DFT results

gold aluminum phosphide (Au4AlP10) (space group No. 160) was studied in DFT-r2SCAN, where its resistivity times mean free path along worst axis equals 200 ×10⁻¹⁶ Ω m².
Within r²SCAN shifted to the HSE06 gap, BaZnF4 (barium zinc fluoride) (space group No. 88) is found to have a refractive index at long wavelengths of 1.47, an electronic permittivity of 2.18, a refractive index at 589 nm of 1.48, a birefringence at long wavelengths of 0.001, a birefringence at 589 nm of 0.001 and a Abbe number of 89. In the lab, BaZnF4 (Cmc21) shows a refractive index of 1.49 (at 1060 nm, least principal value).
potassium indium actinium bromide (KIn2AcBr6) (space group No. 146) was studied in r²SCAN+rVV10, where its energy above hull equals 96 meV/atom, its cohesive energy equals 3.46 eV/atom, its density equals 4.21 g/cm³ and its formation energy with spin-orbit coupling equals -1.554 eV/atom.
LaRh2Sn (space group Pmmn) was studied in DFT-r2SCAN, where its states at the Fermi level per eV per atom of its element (La 5d) equals 0.31, its states at the Fermi level per eV per atom of its element (La 4f) equals 0.051, its states at the Fermi level per eV per atom of its element (Rh 4d) equals 0.48, its states at the Fermi level per eV per atom of its element (Sn 5s) equals 0.019 and its states at the Fermi level per eV per atom of its element (Sn 5p) equals 0.47.